AlCoRhNi (Pmmm) by HISS (remark: doubtful: it relaxed to a cell whose proportions differ from the given one's by over 8%) => bulk modulus 165 GPa
Y2AgAuTe (P-6m2) by r²SCAN => bulk modulus 67 GPa
ZrTiPd2Si4 (P4mm) by GGA-PBEsol => bulk modulus 142 GPa
Hf2Nb7 (C2/m) by GGA-PBEsol => bulk modulus 160 GPa
Rb3BiF6 (R3) by vdW-DF-cx => bulk modulus 31 GPa
Ca3SeC3 (P-6m2) by rev-vdW-DF2 => bulk modulus 62 GPa
BaCaAg2Te2F2 (P4mm) by GGA-PBEsol => bulk modulus 54 GPa
CaGaN (P4/nmm) by PET-OMAD-S (machine-learned potential) => bulk modulus 84 GPa
MgMn3SeTe3 (C2) by PET-OMat-S (machine-learned potential) => bulk modulus 39 GPa
wulfenite (PbMoO4) (I41/a) by GGA-PBEsol => bulk modulus 75 GPa [measured: bulk modulus 72 GPa]
Ti4GaIn (P-6m2) by HSE => bulk modulus 125 GPa
CrGeN2 (P63/mmc) by PET-OMat-S (machine-learned potential) => bulk modulus 178 GPa